DFT (r2SCAN) run on Sr2GdNbO6 [P21/c] finished: Sr RMS displacement per axis at 0 K = 0.042 angstrom, Gd RMS displacement per axis at 0 K = 0.031 angstrom, Nb RMS displacement per axis at 0 K = 0.032 angstrom, O RMS displacement per axis at 0 K = 0.061 angstrom
hybrid DFT (HSE06) run on hexagonal praseodymium tribromide (PrBr3) [#176], free holes finished: max. power factor/τ (T = 300 K) = 30 ×10¹⁰ W/(m K² s), max. power factor/τ (T = 600 K) = 46 ×10¹⁰ W/(m K² s), max. power factor/τ (T = 900 K) = 51 ×10¹⁰ W/(m K² s)